Calculated properties

formula & method & remark & harmonic heat capacity (100 K) [J/(g K)] & harmonic heat capacity (150 K) [J/(g K)] & harmonic heat capacity (200 K) [J/(g K)] & harmonic heat capacity (250 K) [J/(g K)] & harmonic heat capacity (300 K) [J/(g K)] & harmonic heat capacity (400 K) [J/(g K)] \\
\hline
amorphous Fe$_{64}$Ni$_{18}$Ta$_{8}$B$_{10}$ (at.%) & r²SCAN & a learned potential made the glass & 0.206 & 0.281 & 0.322 & 0.346 & 0.362 & 0.378 \\